Calculated properties

Calculations on the (11-20) surface of CrRbSe2 (R3m, rhombohedral) (7.6 Å thick) with r2SCAN yield a magnetization M of 0.75 Bohr magnetons per atom.

With r2SCAN, we obtain for a (001) film of Rh3Ni4 (about 12 Å thick ({100} on the underlying cubic axes)) a magnetization M of 0.91 Bohr magnetons per atom.

With HSE06, we obtain for the (11-20) surface of Co4PdNi (P-6m2) (7.6 Å film) a magnetization M of 1.53 Bohr magnetons per atom.

With r2SCAN, we obtain for the (10-10) surface of CoNi3 (R-3m, rhombohedral) (5.6 Å thick) a magnetization M of 1.08 Bohr magnetons per atom.

Calculations on the (100) surface of CoO3Te (Pnma, orthorhombic) (12.0 Å thick) with r2SCAN (remark: not the ground state) yield a magnetization M of 0.60 Bohr magnetons per atom.

With PBEsol, we obtain for the (11-20) surface of Co3PdNi2 (P3m1) (6.3 Å film) a magnetization M of 1.19 Bohr magnetons per atom.

Calculations on CaCo4LaP4 (P4/mmm, tetragonal) with vdW-DF-C09 yield a magnetization M of 0.21 Bohr magnetons per atom.

With r2SCAN+rVV10, we obtain for a 2D slab of FeS6Ta2 (C2/m, monoclinic) (2-layer stack) a magnetization M of 0.28 Bohr magnetons per atom.